First-principles data

tetragonal TiCoNiZn in I-4m2, copper dopant on a cobalt site, 1 in 8 | r2SCAN meta-GGA | lattice constant a 3.896 Å | lattice constant c 6.394 Å | mean distance from the doped site to its 12 nearest neighbours 2.618 Å | change in volume per atom 0.679 %